Relaxed structures from a DFT study of Ag at the coincidence interface of Mo(110) with β-Si3N4(0001)

They can include metastable forms and reference structures, such as a clean host or a free molecule. Learned potentials proposed many of the starting structures, and made any amorphous part.

A periodic cell (AgMo89N64Si48), relaxed in r2SCAN with the first 43 atoms held:
202
Lattice="0 7.7175 0 -13.6428 0 0 -1.589 -1.1952 25.0863" pbc="T T T"
Mo -8.42 0.877 0.298
Mo -11.044 1.123 0.42
Mo -5.679 1.087 0.377
Mo -12.134 3.573 0.398
Mo -6.43 3.648 0.365
Mo -1.152 3.65 0.389
Mo -9.145 3.692 0.401
Mo -12.894 6.326 0.419
Mo -1.97 6.362 0.403
Mo -0.095 1.065 0.539
Mo -3.803 3.901 0.468
Mo -4.747 6.328 0.488
Mo -2.956 1.171 0.599
Mo -10.226 6.048 0.669
Mo -7.429 6.262 0.733
N -11.529 1.501 22.033
N -2.222 1.028 22.066
N -6.637 1.457 22.091
Si -14.833 2.458 22.116
N -9.056 4.964 22.099
N -4.761 5.199 22.065
N -13.46 5.405 22.12
Si -10.848 -0.092 22.189
Si -8.401 1.648 22.213
Si -4.013 3.615 22.18
N -2.261 3.849 22.215
Si -1.586 5.47 22.223
Si -7.99 6.339 22.232
N -9.079 0.025 22.329
N -4.514 -0.034 23.431
Si -12.052 2.371 23.426
N -13.751 2.521 23.428
Si -2.784 0.249 23.51
Si -5.623 1.343 23.496
Si -12.49 5.491 23.542
Si -5.175 6.053 23.508
N -11.491 -0.788 23.635
N -8.998 2.539 23.582
N -4.45 2.666 23.573
N -11.335 4.028 23.596
Si -9.538 4.213 23.588
N -6.906 6.341 23.62
N -2.11 6.243 23.74
Mo -10.149 2.356 2.577
Mo -7.407 2.402 2.603
Mo -0.165 4.974 2.6
Mo -11.977 7.516 2.642
Mo -6.497 -0.105 2.721
Mo -12.901 2.392 2.698
Mo -4.701 2.439 2.678
Mo -1.971 2.445 2.659
Mo -11.076 4.908 2.684
Mo -8.308 4.925 2.745
Mo -5.591 4.967 2.724
Mo -2.881 5.012 2.676
Mo -9.245 7.548 2.681
Mo -1.069 7.537 2.672
Mo -3.81 7.558 2.678
Mo -13.793 1.118 4.885
Mo -11.062 1.101 4.894
Mo -8.345 1.114 4.886
Mo -5.6 1.127 4.894
Mo -2.874 1.123 4.904
Mo -11.98 3.667 4.889
Mo -9.244 3.664 4.892
Mo -6.508 3.678 4.912
Mo -3.775 3.699 4.913
Mo -1.063 3.702 4.903
Mo -12.884 6.253 4.885
Mo -10.16 6.252 4.897
Mo -7.428 6.259 4.917
Mo -4.701 6.259 4.918
Mo -1.964 6.27 4.898
Mo -11.974 -0.176 7.113
Mo -9.237 -0.167 7.113
Mo -6.514 -0.162 7.13
Mo -3.776 -0.163 7.139
Mo -1.072 -0.159 7.136
Mo -12.884 2.404 7.117
Mo -10.149 2.396 7.109
Mo -7.407 2.412 7.126
Mo -4.679 2.415 7.122
Mo -1.959 2.404 7.125
Mo -13.792 4.973 7.136
Mo -11.069 4.968 7.117
Mo -8.329 4.969 7.128
Mo -5.595 4.991 7.147
Mo -2.874 4.991 7.144
Mo -11.065 1.133 9.325
Mo -8.319 1.129 9.341
Mo -5.608 1.064 9.343
Mo -13.801 1.159 9.34
Mo -9.238 3.691 9.324
Mo -6.482 3.69 9.347
Mo -3.726 3.739 9.336
Mo -10.152 6.226 9.348
Mo -12.871 6.263 9.326
Mo -7.415 6.259 9.346
Mo -2.907 1.123 9.399
Mo -11.946 3.663 9.376
Mo -1.064 3.71 9.371
Mo -4.713 6.252 9.402
Mo -1.965 6.285 9.398
Mo -9.173 -0.177 11.403
Mo -1.04 -0.182 11.543
Mo -12.007 -0.135 11.465
Mo -7.491 2.42 11.509
Ag -4.753 2.483 11.516
Mo -13.598 4.97 11.491
Mo -6.436 -0.051 11.643
Mo -12.907 2.353 11.587
Mo -10.18 2.35 11.598
Mo -8.303 4.84 11.567
Mo -10.976 5.013 11.583
Mo -2.891 5 11.644
Mo -5.669 5.164 11.628
Mo -3.71 -0.162 11.675
Mo -1.949 2.272 11.683
N -2.405 0.687 13.1
N -11.559 1.405 13.335
N -2.376 3.628 13.33
N -6.818 1.321 13.463
Si -4.101 3.545 13.545
N -9.142 4.967 13.525
N -4.693 5.164 13.528
Si -1.292 6.152 13.48
Si -10.91 -0.323 13.568
Si -8.551 1.579 13.599
Si -14.318 3.355 13.587
Si -8.029 6.321 13.582
N -9.183 -0.056 13.664
N -13.668 4.997 13.796
N -4.621 0.004 14.735
Si -2.867 0.255 14.788
Si -5.727 1.382 14.841
Si -12.053 2.215 14.844
N -11.371 3.84 14.844
Si -9.622 4.064 14.908
Si -5.266 6.088 14.873
N -13.795 2.46 14.969
N -8.932 2.466 15.028
N -4.622 2.746 14.972
Si -12.443 5.202 15.018
N -7.023 6.262 14.994
N -2.044 6.441 14.987
N -11.461 6.646 15.026
N -2.341 1.081 16.272
N -11.604 1.392 16.331
Si -1.237 2.45 16.323
N -2.288 3.876 16.271
N -4.786 5.266 16.35
Si -10.869 -0.204 16.424
N -9.11 -0.016 16.407
N -6.641 1.423 16.354
Si -8.398 1.6 16.428
Si -4.055 3.659 16.361
N -9.125 4.893 16.38
N -13.443 5.292 16.447
Si -1.562 5.486 16.372
Si -8.052 6.288 16.414
N -4.575 0.008 17.74
Si -2.817 0.209 17.739
Si -5.624 1.425 17.777
Si -12.122 2.263 17.758
N -13.894 2.404 17.773
N -4.557 2.833 17.806
N -11.4 3.874 17.796
Si -9.634 4.061 17.822
Si -5.29 6.112 17.789
N -7.055 6.277 17.845
N -2.058 6.332 17.813
N -8.874 2.468 17.856
Si -12.444 5.295 17.862
N -11.378 6.701 17.872
N -2.293 1.029 19.197
N -11.611 1.437 19.208
N -6.604 1.46 19.232
Si -1.234 2.442 19.216
N -2.277 3.865 19.234
N -4.8 5.259 19.227
Si -10.848 -0.154 19.292
N -9.088 0.021 19.323
Si -8.368 1.63 19.297
Si -4.037 3.667 19.253
N -9.108 4.908 19.256
N -13.44 5.343 19.288
Si -1.57 5.48 19.275
Si -8.043 6.315 19.298
Si -2.802 0.19 20.648
Si -12.105 2.319 20.623
N -13.871 2.447 20.638
N -11.362 -0.964 20.747
N -4.564 0.002 20.676
Si -5.609 1.426 20.665
N -8.865 2.483 20.731
N -4.523 2.811 20.692
N -11.386 3.93 20.714
Si -9.609 4.087 20.707
Si -12.431 5.351 20.709
Si -5.281 6.103 20.671
N -7.04 6.309 20.731
N -2.077 6.304 20.73

A periodic cell (AgMo89N64Si48), relaxed in r2SCAN with the first 43 atoms held:
202
Lattice="0 7.7175 0 -13.6428 0 0 -1.589 -1.1952 25.0863" pbc="T T T"
Mo -8.42 0.877 0.298
Mo -11.044 1.123 0.42
Mo -5.679 1.087 0.377
Mo -12.134 3.573 0.398
Mo -6.43 3.648 0.365
Mo -1.152 3.65 0.389
Mo -9.145 3.692 0.401
Mo -12.894 6.326 0.419
Mo -1.97 6.362 0.403
Mo -0.095 1.065 0.539
Mo -3.803 3.901 0.468
Mo -4.747 6.328 0.488
Mo -2.956 1.171 0.599
Mo -10.226 6.048 0.669
Mo -7.429 6.262 0.733
N -11.529 1.501 22.033
N -2.222 1.028 22.066
N -6.637 1.457 22.091
Si -14.833 2.458 22.116
N -9.056 4.964 22.099
N -4.761 5.199 22.065
N -13.46 5.405 22.12
Si -10.848 -0.092 22.189
Si -8.401 1.648 22.213
Si -4.013 3.615 22.18
N -2.261 3.849 22.215
Si -1.586 5.47 22.223
Si -7.99 6.339 22.232
N -9.079 0.025 22.329
N -4.514 -0.034 23.431
Si -12.052 2.371 23.426
N -13.751 2.521 23.428
Si -2.784 0.249 23.51
Si -5.623 1.343 23.496
Si -12.49 5.491 23.542
Si -5.175 6.053 23.508
N -11.491 -0.788 23.635
N -8.998 2.539 23.582
N -4.45 2.666 23.573
N -11.335 4.028 23.596
Si -9.538 4.213 23.588
N -6.906 6.341 23.62
N -2.11 6.243 23.74
Mo -10.161 2.355 2.578
Mo -7.417 2.398 2.606
Mo -0.173 4.974 2.602
Mo -11.987 7.514 2.643
Mo -6.505 -0.109 2.717
Mo -12.907 2.389 2.698
Mo -4.71 2.438 2.674
Mo -1.978 2.447 2.654
Mo -11.084 4.907 2.683
Mo -8.317 4.922 2.745
Mo -5.601 4.965 2.724
Mo -2.887 5.01 2.677
Mo -9.254 7.545 2.683
Mo -1.076 7.535 2.671
Mo -3.816 7.555 2.678
Mo -13.817 1.112 4.881
Mo -11.077 1.096 4.899
Mo -8.362 1.109 4.88
Mo -5.618 1.119 4.889
Mo -2.893 1.116 4.904
Mo -11.997 3.661 4.896
Mo -9.263 3.66 4.89
Mo -6.525 3.67 4.909
Mo -3.792 3.69 4.906
Mo -1.075 3.693 4.903
Mo -12.9 6.246 4.884
Mo -10.182 6.247 4.899
Mo -7.447 6.253 4.922
Mo -4.719 6.253 4.913
Mo -1.983 6.26 4.903
Mo -12.01 -0.17 7.111
Mo -9.267 -0.186 7.122
Mo -6.532 -0.184 7.143
Mo -3.799 -0.171 7.131
Mo -1.079 -0.173 7.13
Mo -12.91 2.404 7.119
Mo -10.171 2.386 7.116
Mo -7.445 2.399 7.123
Mo -4.71 2.399 7.12
Mo -1.995 2.409 7.127
Mo -13.819 4.973 7.134
Mo -11.09 4.96 7.12
Mo -8.359 4.954 7.11
Mo -5.61 4.972 7.141
Mo -2.898 4.984 7.147
Mo -5.636 1.048 9.311
Mo -11.104 1.117 9.32
Mo -8.342 1.096 9.333
Mo -13.862 1.167 9.347
Mo -6.552 3.683 9.289
Mo -12.895 6.242 9.333
Mo -10.166 6.242 9.3
Mo -2.916 1.087 9.358
Mo -11.987 3.643 9.374
Mo -9.282 3.675 9.375
Mo -3.805 3.699 9.38
Mo -1.106 3.702 9.373
Mo -7.445 6.222 9.357
Mo -4.747 6.234 9.428
Mo -2.027 6.283 9.398
Mo -9.242 -0.178 11.425
Mo -12.064 -0.073 11.448
Mo -4.76 2.434 11.362
Mo -13.749 5.003 11.436
Mo -1.055 -0.152 11.536
Mo -7.404 2.392 11.503
Mo -6.495 -0.09 11.627
Mo -10.157 2.241 11.582
Mo -12.918 2.399 11.562
Mo -8.248 4.79 11.611
Mo -5.679 5.025 11.646
Mo -2.113 2.268 11.729
Mo -2.85 5.013 11.659
Mo -3.797 -0.08 11.756
Ag -11.01 5.014 11.778
N -2.347 0.68 13.138
N -11.556 1.417 13.348
N -2.361 3.656 13.36
N -6.799 1.319 13.459
Si -4.107 3.519 13.499
N -4.664 5.189 13.5
Si -1.322 6.127 13.473
Si -10.914 -0.279 13.563
Si -8.538 1.575 13.596
Si -14.299 3.369 13.579
N -8.938 4.911 13.562
Si -7.959 6.349 13.597
N -9.169 -0.071 13.673
N -13.65 5.012 13.773
N -4.581 0.023 14.713
Si -2.827 0.263 14.806
Si -5.698 1.398 14.837
Si -12.027 2.236 14.85
N -11.328 3.859 14.831
Si -9.569 4.065 14.915
Si -5.225 6.104 14.869
N -13.769 2.483 14.969
N -8.918 2.452 15.031
N -4.613 2.772 14.975
Si -12.422 5.212 14.997
N -6.971 6.303 15.018
N -2.023 6.444 14.999
N -11.44 6.655 15.011
N -2.312 1.091 16.282
N -11.583 1.399 16.332
Si -1.212 2.463 16.325
N -2.264 3.882 16.281
N -4.752 5.282 16.347
Si -10.849 -0.2 16.417
N -9.089 -0.017 16.41
N -6.619 1.428 16.351
Si -8.376 1.597 16.43
Si -4.033 3.669 16.356
N -9.089 4.894 16.386
N -13.418 5.294 16.435
Si -1.538 5.489 16.375
Si -8.02 6.294 16.421
N -4.554 0.017 17.737
Si -2.796 0.215 17.743
Si -5.605 1.434 17.775
Si -12.103 2.266 17.76
N -13.874 2.411 17.777
N -4.541 2.844 17.805
N -11.38 3.877 17.794
Si -9.613 4.062 17.823
Si -5.268 6.121 17.788
N -2.036 6.338 17.815
N -8.858 2.468 17.856
Si -12.425 5.297 17.855
N -7.033 6.281 17.855
N -11.361 6.704 17.866
N -2.28 1.033 19.201
N -11.599 1.438 19.21
N -6.592 1.463 19.229
Si -1.221 2.447 19.217
N -2.265 3.869 19.237
N -4.784 5.265 19.229
Si -10.836 -0.153 19.291
N -9.076 0.022 19.324
Si -8.356 1.631 19.297
Si -4.025 3.672 19.253
N -9.095 4.908 19.258
N -13.427 5.344 19.282
Si -1.556 5.483 19.275
Si -8.03 6.316 19.301
Si -2.796 0.192 20.647
Si -12.1 2.32 20.623
N -13.864 2.449 20.642
N -11.357 -0.964 20.746
N -4.557 0.004 20.677
Si -5.603 1.428 20.665
N -8.86 2.483 20.73
N -4.518 2.813 20.691
N -11.38 3.931 20.714
Si -9.603 4.087 20.706
Si -12.426 5.352 20.708
Si -5.275 6.106 20.671
N -7.033 6.31 20.735
N -2.07 6.306 20.729

A periodic cell (AgMo90N64Si48), relaxed in r2SCAN with the first 43 atoms held:
203
Lattice="0 7.7175 0 -13.6428 0 0 -1.589 -1.1952 25.0863" pbc="T T T"
Mo -8.42 0.877 0.298
Mo -11.044 1.123 0.42
Mo -5.679 1.087 0.377
Mo -12.134 3.573 0.398
Mo -6.43 3.648 0.365
Mo -1.152 3.65 0.389
Mo -9.145 3.692 0.401
Mo -12.894 6.326 0.419
Mo -1.97 6.362 0.403
Mo -0.095 1.065 0.539
Mo -3.803 3.901 0.468
Mo -4.747 6.328 0.488
Mo -2.956 1.171 0.599
Mo -10.226 6.048 0.669
Mo -7.429 6.262 0.733
N -11.529 1.501 22.033
N -2.222 1.028 22.066
N -6.637 1.457 22.091
Si -14.833 2.458 22.116
N -9.056 4.964 22.099
N -4.761 5.199 22.065
N -13.46 5.405 22.12
Si -10.848 -0.092 22.189
Si -8.401 1.648 22.213
Si -4.013 3.615 22.18
N -2.261 3.849 22.215
Si -1.586 5.47 22.223
Si -7.99 6.339 22.232
N -9.079 0.025 22.329
N -4.514 -0.034 23.431
Si -12.052 2.371 23.426
N -13.751 2.521 23.428
Si -2.784 0.249 23.51
Si -5.623 1.343 23.496
Si -12.49 5.491 23.542
Si -5.175 6.053 23.508
N -11.491 -0.788 23.635
N -8.998 2.539 23.582
N -4.45 2.666 23.573
N -11.335 4.028 23.596
Si -9.538 4.213 23.588
N -6.906 6.341 23.62
N -2.11 6.243 23.74
Mo -10.159 2.347 2.574
Mo -7.415 2.391 2.598
Mo -0.175 4.965 2.598
Mo -11.988 7.506 2.639
Mo -6.505 -0.114 2.716
Mo -12.909 2.383 2.695
Mo -4.708 2.43 2.671
Mo -1.979 2.437 2.655
Mo -11.085 4.9 2.678
Mo -8.317 4.915 2.74
Mo -5.6 4.958 2.718
Mo -2.887 5.003 2.675
Mo -9.254 7.538 2.68
Mo -3.815 7.547 2.675
Mo -1.077 7.529 2.667
Mo -13.815 1.098 4.882
Mo -11.08 1.082 4.889
Mo -8.363 1.094 4.877
Mo -5.616 1.106 4.883
Mo -2.89 1.103 4.904
Mo -11.999 3.644 4.882
Mo -9.262 3.646 4.879
Mo -6.523 3.659 4.902
Mo -3.79 3.678 4.903
Mo -1.077 3.682 4.901
Mo -12.9 6.234 4.88
Mo -10.181 6.232 4.889
Mo -7.442 6.241 4.91
Mo -4.717 6.24 4.909
Mo -1.984 6.246 4.899
Mo -12.005 -0.203 7.106
Mo -9.261 -0.197 7.104
Mo -6.531 -0.194 7.131
Mo -3.799 -0.19 7.129
Mo -1.083 -0.193 7.126
Mo -12.91 2.371 7.115
Mo -10.175 2.366 7.098
Mo -7.435 2.384 7.105
Mo -4.707 2.387 7.116
Mo -1.996 2.383 7.127
Mo -13.817 4.936 7.126
Mo -11.092 4.935 7.109
Mo -8.36 4.943 7.1
Mo -5.608 4.958 7.132
Mo -2.895 4.964 7.147
Mo -5.646 1.036 9.302
Mo -11.091 1.096 9.309
Mo -8.348 1.093 9.315
Mo -9.256 3.649 9.318
Mo -6.551 3.677 9.287
Mo -12.914 6.216 9.308
Mo -10.164 6.191 9.318
Mo -7.441 6.215 9.337
Mo -13.856 1.122 9.352
Mo -2.926 1.061 9.356
Mo -11.97 3.626 9.355
Mo -3.805 3.67 9.38
Mo -1.095 3.657 9.379
Mo -4.749 6.219 9.418
Mo -2.025 6.229 9.388
Mo -12.029 -0.29 11.382
Mo -9.225 -0.166 11.397
Mo -4.782 2.418 11.372
Mo -1.12 -0.207 11.513
Mo -7.422 2.408 11.482
Mo -13.613 4.904 11.458
Mo -6.503 -0.098 11.62
Mo -12.897 2.307 11.604
Mo -10.225 2.321 11.579
Mo -8.339 4.836 11.552
Mo -11.002 4.967 11.557
Mo -5.687 5.029 11.642
Mo -3.837 -0.078 11.71
Mo -2.113 2.27 11.719
Mo -2.885 4.976 11.652
N -2.448 0.677 13.116
N -6.781 1.341 13.45
N -2.34 3.632 13.37
Si -10.896 -0.16 13.531
N -11.36 1.601 13.479
Si -4.095 3.509 13.497
N -9.091 4.995 13.522
N -4.666 5.175 13.497
Si -1.384 6.039 13.461
Si -8.516 1.619 13.583
Si -14.268 3.339 13.575
Si -7.993 6.358 13.566
N -9.149 -0.022 13.652
N -13.66 4.986 13.791
Ag -13.524 0.336 13.858
N -4.619 0.008 14.744
Si -2.879 0.24 14.8
Si -5.703 1.402 14.837
Si -11.924 2.363 14.938
N -11.32 3.976 14.903
Si -9.564 4.128 14.915
Si -5.251 6.087 14.861
N -13.725 2.473 15.002
N -8.893 2.516 15.02
N -4.6 2.761 14.975
Si -12.435 5.293 15.005
N -7.002 6.277 14.992
N -2.093 6.405 14.996
N -11.473 6.762 15.001
N -2.302 1.076 16.268
Si -1.215 2.462 16.346
N -2.264 3.875 16.29
N -4.772 5.271 16.345
Si -10.838 -0.148 16.427
N -9.084 0.024 16.398
N -6.621 1.443 16.351
N -11.539 1.467 16.384
Si -8.371 1.64 16.421
Si -4.039 3.666 16.356
N -9.094 4.937 16.395
N -13.432 5.344 16.438
Si -1.561 5.491 16.38
Si -8.022 6.327 16.414
N -4.556 0.019 17.737
Si -2.801 0.216 17.743
Si -5.607 1.437 17.775
Si -12.1 2.302 17.8
N -13.874 2.421 17.791
N -4.538 2.841 17.806
N -11.386 3.913 17.816
Si -9.616 4.093 17.826
Si -5.273 6.123 17.785
N -7.035 6.305 17.85
N -2.053 6.336 17.821
N -8.855 2.5 17.854
Si -12.432 5.333 17.858
N -11.366 6.74 17.861
N -2.28 1.035 19.201
N -11.595 1.457 19.229
N -6.593 1.47 19.228
Si -1.227 2.452 19.227
N -2.269 3.873 19.242
N -4.792 5.266 19.226
Si -10.835 -0.135 19.296
N -9.077 0.039 19.318
Si -8.356 1.649 19.292
Si -4.029 3.674 19.255
N -9.098 4.928 19.263
N -13.431 5.363 19.284
Si -1.562 5.487 19.28
Si -8.03 6.333 19.299
Si -2.799 0.194 20.648
Si -12.101 2.331 20.638
N -13.865 2.455 20.645
N -11.357 -0.957 20.742
N -4.559 0.006 20.675
Si -5.605 1.43 20.665
N -8.859 2.491 20.73
N -4.519 2.814 20.691
N -11.382 3.94 20.72
Si -9.604 4.094 20.707
Si -12.427 5.359 20.709
Si -5.277 6.107 20.672
N -7.034 6.318 20.734
N -2.074 6.308 20.732

A periodic cell (AgMo89N64Si48), relaxed in r2SCAN with the first 43 atoms held:
202
Lattice="0 7.7175 0 -13.6428 0 0 -1.589 -1.1952 25.0863" pbc="T T T"
Mo -8.42 0.877 0.298
Mo -11.044 1.123 0.42
Mo -5.679 1.087 0.377
Mo -12.134 3.573 0.398
Mo -6.43 3.648 0.365
Mo -1.152 3.65 0.389
Mo -9.145 3.692 0.401
Mo -12.894 6.326 0.419
Mo -1.97 6.362 0.403
Mo -0.095 1.065 0.539
Mo -3.803 3.901 0.468
Mo -4.747 6.328 0.488
Mo -2.956 1.171 0.599
Mo -10.226 6.048 0.669
Mo -7.429 6.262 0.733
N -11.529 1.501 22.033
N -2.222 1.028 22.066
N -6.637 1.457 22.091
Si -14.833 2.458 22.116
N -9.056 4.964 22.099
N -4.761 5.199 22.065
N -13.46 5.405 22.12
Si -10.848 -0.092 22.189
Si -8.401 1.648 22.213
Si -4.013 3.615 22.18
N -2.261 3.849 22.215
Si -1.586 5.47 22.223
Si -7.99 6.339 22.232
N -9.079 0.025 22.329
N -4.514 -0.034 23.431
Si -12.052 2.371 23.426
N -13.751 2.521 23.428
Si -2.784 0.249 23.51
Si -5.623 1.343 23.496
Si -12.49 5.491 23.542
Si -5.175 6.053 23.508
N -11.491 -0.788 23.635
N -8.998 2.539 23.582
N -4.45 2.666 23.573
N -11.335 4.028 23.596
Si -9.538 4.213 23.588
N -6.906 6.341 23.62
N -2.11 6.243 23.74
Mo -10.152 2.359 2.58
Mo -7.407 2.404 2.602
Mo -0.165 4.977 2.605
Mo -11.98 7.518 2.645
Mo -6.499 -0.105 2.72
Mo -12.899 2.394 2.698
Mo -4.701 2.441 2.673
Mo -1.967 2.447 2.658
Mo -11.075 4.912 2.687
Mo -8.311 4.928 2.747
Mo -5.59 4.969 2.722
Mo -2.88 5.013 2.675
Mo -1.068 7.539 2.671
Mo -9.248 7.551 2.684
Mo -3.804 7.557 2.68
Mo -13.793 1.118 4.891
Mo -11.065 1.107 4.903
Mo -8.349 1.113 4.885
Mo -5.597 1.128 4.887
Mo -2.872 1.122 4.904
Mo -11.986 3.671 4.898
Mo -9.25 3.669 4.894
Mo -6.509 3.682 4.908
Mo -3.77 3.698 4.907
Mo -1.058 3.703 4.904
Mo -12.885 6.252 4.889
Mo -10.168 6.254 4.905
Mo -7.424 6.264 4.913
Mo -4.699 6.261 4.912
Mo -1.963 6.267 4.91
Mo -11.977 -0.164 7.125
Mo -9.236 -0.171 7.112
Mo -6.51 -0.163 7.139
Mo -3.767 -0.162 7.135
Mo -1.055 -0.156 7.135
Mo -12.881 2.419 7.132
Mo -10.151 2.404 7.108
Mo -7.406 2.413 7.106
Mo -4.676 2.414 7.115
Mo -1.961 2.419 7.135
Mo -11.072 4.969 7.14
Mo -8.341 4.979 7.117
Mo -5.583 4.987 7.137
Mo -2.866 4.997 7.147
Mo -13.782 4.982 7.159
Mo -11.069 1.104 9.326
Mo -8.322 1.141 9.306
Mo -5.606 1.062 9.303
Mo -9.219 3.699 9.323
Mo -6.503 3.705 9.277
Mo -12.871 6.274 9.341
Mo -2.88 1.102 9.361
Mo -13.817 1.179 9.371
Mo -11.926 3.662 9.408
Mo -3.767 3.71 9.381
Mo -1.068 3.729 9.382
Mo -10.157 6.25 9.38
Mo -7.41 6.239 9.358
Mo -4.708 6.255 9.421
Mo -1.985 6.282 9.416
Mo -9.148 -0.112 11.37
Mo -4.723 2.42 11.37
Mo -1.044 -0.17 11.543
Mo -12.044 -0.045 11.529
Mo -7.321 2.416 11.482
Mo -8.275 4.851 11.538
Mo -13.58 5.008 11.501
Mo -6.466 -0.099 11.614
Mo -12.996 2.383 11.579
Mo -2.056 2.298 11.72
Ag -10.187 2.535 11.668
Mo -5.657 5.041 11.652
Mo -2.859 4.999 11.66
Mo -10.947 5.274 11.694
Mo -3.787 -0.052 11.752
N -2.347 0.683 13.137
N -11.742 1.194 13.426
N -6.75 1.303 13.442
N -2.36 3.654 13.363
Si -8.476 1.586 13.537
Si -4.102 3.511 13.505
N -9.207 5.013 13.487
N -4.662 5.176 13.501
Si -1.339 6.105 13.47
Si -8.017 6.326 13.55
Si -10.88 -0.375 13.621
N -9.163 -0.027 13.626
Si -14.307 3.36 13.605
N -13.655 5.006 13.79
N -4.589 0 14.721
Si -2.833 0.251 14.808
Si -5.685 1.385 14.834
Si -12.091 2.14 14.848
N -11.379 3.778 14.809
Si -9.635 4.054 14.872
Si -5.254 6.087 14.857
N -13.812 2.47 14.992
N -8.905 2.465 14.966
N -4.611 2.761 14.978
Si -12.434 5.161 15.025
N -7.019 6.244 14.971
N -2.024 6.437 15.001
N -11.414 6.575 15.069
N -2.335 1.081 16.29
N -11.612 1.359 16.346
N -6.63 1.416 16.335
Si -1.244 2.456 16.342
N -2.287 3.88 16.292
N -4.782 5.272 16.34
Si -10.86 -0.228 16.442
N -9.103 -0.024 16.388
Si -8.389 1.594 16.39
Si -4.051 3.666 16.359
N -9.122 4.874 16.354
Si -1.552 5.482 16.382
Si -8.048 6.272 16.394
N -13.436 5.272 16.453
N -4.574 0.008 17.738
Si -2.816 0.207 17.749
Si -5.622 1.427 17.768
Si -12.121 2.249 17.761
N -13.892 2.402 17.785
N -8.868 2.456 17.828
N -4.559 2.837 17.805
N -11.394 3.86 17.787
Si -9.627 4.049 17.804
Si -5.29 6.113 17.781
N -7.056 6.267 17.832
N -2.05 6.332 17.821
Si -12.438 5.28 17.867
N -11.367 6.682 17.89
N -2.295 1.029 19.204
N -11.608 1.431 19.214
N -6.604 1.458 19.225
Si -1.234 2.441 19.223
N -2.278 3.863 19.241
N -9.103 4.896 19.243
N -4.799 5.26 19.223
Si -10.845 -0.16 19.299
N -9.086 0.016 19.317
Si -8.367 1.625 19.282
Si -4.038 3.667 19.252
N -13.437 5.336 19.291
Si -1.567 5.477 19.28
Si -8.041 6.308 19.288
Si -12.104 2.318 20.624
N -13.869 2.446 20.643
N -4.565 0.001 20.677
Si -2.804 0.189 20.65
Si -5.61 1.425 20.661
N -8.863 2.478 20.723
N -4.526 2.811 20.692
N -11.383 3.929 20.712
Si -9.604 4.084 20.701
Si -12.429 5.348 20.711
Si -5.283 6.102 20.668
N -7.041 6.306 20.726
N -2.077 6.304 20.733
N -11.36 -0.969 20.753
